DFT results

ordered Ga$_{0.5}$Al$_{0.5}$As$_{0.5}$P$_{0.5}$ [R3m], (11$\bar{2}$0) surface | r²SCAN | E$_{vac}$ − E$_{VBM}$ 5.52 eV
AlSb | the study of doping limits (r²SCAN+rVV10, against HSE06's band edges) | n-type dopability limit below the conduction-band minimum (CBM) 0.00 eV | p-type pinning energy relative to the VBM -0.56 eV